DFT results

compound	space group	case	functional	result
Sc2In3GaN6	Cm	-	r²SCAN	lattice constant a 10.14 Å; lattice constant b 4.576 Å; lattice constant c 6.385 Å
Mg₂Rh	I4/mcm	-	r²SCAN	lattice constant a 6.147 Å; lattice constant c 5.839 Å
K₄Cu₂SbBi	Amm2	substitutional Si impurity at the Sb site, 1 in 4	r²SCAN	lattice constant a 6.332 Å; lattice constant b 10.56 Å; lattice constant c 7.893 Å; mean distance from the doped site to its 2 nearest neighbours 2.260 Å; change in volume per atom -0.922 %
Y₃Zr₂N₄	P3̄m1	-	r²SCAN	lattice constant a 3.358 Å; lattice constant c 14.04 Å